- LiMg3Gd4Cd4 (space group Amm2): PBE+U formation energy per atom -0.21 eV atom⁻¹
- Ag6ZnSn (space group Pmm2): PET-MAD-S 1.6 (machine-learned potential) frequency of the lowest Γ-point optical mode (negative values denote imaginary frequencies) 63.09 cm⁻¹
- InGa3O6 (space group Cm), +1.6% uniaxial strain along [001]: GGA-PBE strain energy per atom 1.732 meV per atom, applied uniaxial stress (σ > 0 for tension) 3.057 GPa
- Al₂InN₄Y (space group P4̄2m, No. 111), biaxial ε∥ = +0.5%, (110) plane: GGA-PBE ε⊥ (normal to the (110) plane) -0.359 %